First-principles data

Formula, Space group, Case, Functional, Remark, Specific surface energy [J/m²]
AlNaSe₂, No. 122, (101) surface plane, DFT (r2SCAN), perhaps lowered by a distortion, 0.49
Pb16PdZr12Ti3O48, P1, (101) surface, DFT (r2SCAN), -, 0.83
InMgGd, No. 189, (20-21) surface plane, DFT (r2SCAN), -, 1.08
B2 CdNd, -, (111) surface plane, DFT (r2SCAN), -, 1.01
WMo, Cmmm, (111) surface, DFT (PBEsol), -, 3.35
double perovskite MgSr₂TeO₆, No. 87, (001) surface plane, r2SCAN+U+rVV10, -, 1.69
SnTa₈Ti₇C₁₆, No. 2, (132) surface plane, DFT (r2SCAN), -, 1.55
Cu19Sn16, P1, (10-1) surface, DFT (r2SCAN), -, 0.90